First-principles data

Within HSE06-D3(BJ)//r2SCAN+rVV10, the reaction O-H* + Zr(NMe2)4 → O-Zr(NMe2)3* + HNMe2 (Zr(NMe2)4 = tetrakis(dimethylamido)zirconium) at a full inhibitor layer of (dimethylamino)trimethylsilane (bound by SiMe3(NMe2) + H* → SiC3H9* + C2H7N; 2.8 per nm²), less one molecule per cell, on amorphous SiO₂ with 4.1×10¹⁴ OH/cm² (1.45 nm² of surface per supercell) (remark: not checked against measurements; one patch of a glass that a learned potential made; the slab has a lower form) is found to have a reaction energy to the adsorbed products, relative to the separated reactants of -1.84 eV and a ΔE_rxn (separated reactants → separated products) of -1.04 eV. Within r2SCAN+rVV10//rev-vdW-DF2, dissociation of adsorbed WO₂F₂ into WOF₂* and O* on Si-terminated t-WSi₂(112) (tetragonal) (remark: this method puts whole depositions too far uphill; the surface itself rearranges) is found to have a ΔE_rxn (species adsorbed separately) of 0.69 eV.